Simulation summary

Ta2Rh5Ni (Pbam, #55), neutral v_Rh center (site 3 of 3), 32-atom cell
functional: GGA-PBEsol
near-Fermi-level density of states (DOS, window half-width ≈ 0.4 eV): 0.664 states/eV per atom

ZrNbRu2 (P4/mmm, #123), Mo_Zr center, 1 in 8
functional: r²SCAN
near-Fermi-level density of states (DOS, window half-width ≈ 0.4 eV): 0.557 states/eV per atom